Computed values

| crystal | system | method | remark | intensity-weighted ⟨ν̃_harm⟩ [cm⁻¹] |
|---|---|---|---|---|
| pristine Si(100) in the p(2×2) asymmetric-dimer structure | band of the rock of CH3 bonded to Si (the highest in wavenumber of 3 such; 3 modes per cell) at the reacting site after the step SiMe3Cl → SiMe3* + Cl*, in-plane cell area of 1.2 nm² | PBEsol | the product may have lower forms | 817 |